Simulation summary

According to r2SCAN, Hg₂Cd₂SSe₃ (space group P3m1) has a density of 6.560 g/cm3, a mean nearest-neighbour distance of 2.627 Å, a unit-cell parameter a of 4.311 Å, a cell parameter along the c axis of 14.08 Å and a ⟨d_NN⟩ (Hg site, 4-fold coordination) of 2.652 Å.